formula; case; functional; remark; result
adsorbate-free Cu (111) facet; "C atom (bonded to H, C and N; 4.3 Å above the adsorbate-free surface's top heavy atom) of intact adsorbed imidazole, adsorbate coverage of 1.14 per nm²"; r²SCAN ΔSCF on r²SCAN+rVV10 geometries; "its lab check passed, but had no case like this; the hole is probably overscreened in this small cell; a charge-transfer final state, so the main line may lie higher"; C 1s BE (vs. EF, one-point calibration to experiment) 286.27 eV
α-cristobalite SiO2(101) with 2.4 OSiMe3 and 2.4 OH per nm²; "surface C atom (bonded to 3 H, and to C of the adsorbate; 0.1 Å below the adsorbate-free surface's top heavy atom) beside reacted MeCHO (turned into C3H7O (with CH3 from the slab, on Si)), coverage 0.61 per nm²"; HSE06 ΔSCF on r²SCAN+rVV10 geometries; "its lab check passed, but had no case like this; one of several forms of this termination; other products may be lower"; carbon 1s ionisation energy referred to the adsorbate-free surface's vacuum level after calibration against a single measured line 289.68 eV
bare Si(100) in the p(2×2) buckled-dimer reconstruction; "C atom (in C4H10AlO; bonded to 3 H and C; one of 2 alike) of reacted AlMe2(OiPr) (split into C4H10AlO (on Si) and CH3 (on Si)), adsorbate coverage of 0.85 per nm²"; r²SCAN ΔSCF on r²SCAN+rVV10 geometries; "its lab check passed, but had no case like this; other products may be lower"; carbon 1s ionisation energy referred to the adsorbate-free surface's vacuum level after calibration against a single measured line 290.43 eV
adsorbate-free Ru (0001) facet; "C atom (in C4H10AlO; bonded to H, O and 2 C) of reacted AlMe2(OiPr) (split into C4H10AlO (on Ru) and CH3 (on Ru)), adsorbate coverage of 0.99 per nm²"; PBEsol ΔSCF on r²SCAN+rVV10 geometries; "its lab check passed, but had no case like this; other products may be lower"; C 1s BE (vs. EF, one-point calibration to experiment) 285.93 eV
β-Si3N4(0001) surface with 6.0 NH2 and 6.0 NH groups per nm²; "C atom (in C5HF6O2, which has no bond to the surface; bonded to H and 2 C) of reacted hexafluoroacetylacetone (enol) (split into C5HF6O2 (with no bond to the surface) and H (on N)), adsorbate coverage of 0.67 per nm²"; HSE06 ΔSCF on r²SCAN+rVV10 geometries; "its lab check passed, but had no case like this; other products may be lower"; carbon 1s ionisation energy referred to the adsorbate-free surface's vacuum level after calibration against a single measured line 288.20 eV
hydroxylated (0001) surface of α-Al2O3 with a bridging OH density of 15.3 nm⁻²; "C atom (bonded to 3 H and C; one of 3 alike) of intact adsorbed InEt3, adsorbate coverage of 0.73 per nm²"; PBEsol ΔSCF on r²SCAN+rVV10 geometries; its lab check passed, but had no case like this; carbon 1s ionisation energy referred to the adsorbate-free surface's vacuum level after calibration against a single measured line 288.92 eV
bare Co(0001); C atom (bonded to 3 H and C) of intact adsorbed EtOH, coverage 1.19 per nm²; r²SCAN ΔSCF on r²SCAN+rVV10 geometries; the hole is probably overscreened in this small cell; C 1s BE (vs. EF, one-point calibration to experiment) 284.98 eV
a-HfO2 functionalized with OH at 6.7 groups/nm²; C atom (bonded to 2 C and S) of intact adsorbed PhSH, adsorbate coverage of 0.84 per nm²; PBEsol ΔSCF on r²SCAN+rVV10 geometries; "its lab check passed, but had no case like this; one small patch, and a learned potential made the glass"; carbon 1s ionisation energy referred to the adsorbate-free surface's vacuum level after calibration against a single measured line 290.49 eV